Calculated properties

At the r²SCAN0 level, Cs2Zn2BiP (space group P-6m2, no. 187) shows a calculated band gap of 0.5 eV.
At the rev-vdW-DF2 level, V8W (space group I4/mmm, no. 139) shows a calculated band gap of 0.0 eV.
According to HSE06, KAlSe2 (space group I4/mcm, no. 140) has a calculated band gap of 3.9 eV.
At the BEEF-vdW level, Ga6TeSe2S3 (space group P3m1, no. 156) (under uniaxial strain of +1.5% in the [1-100] direction, other dimensions fixed) shows a calculated band gap of 0.0 eV.
At the r²SCAN level, In5AlAs4Sb2 (space group Pmm2, no. 25) (at the lattice parameters of In5AlP4Sb2) shows a calculated band gap of 0.5 eV.
At the LDA (VWN) level, NbS (niobium monosulfide) (space group P-6m2, no. 187) shows a calculated band gap of 0.0 eV.
According to HSEsol, Ag2CdGeS2Se2 (space group Fmm2) has a calculated band gap of 1.1 eV.
At the HSE06 level, CaPt6B2 (space group P6/mmm, no. 191) (under 1.5 GPa) shows a calculated band gap of 0.0 eV.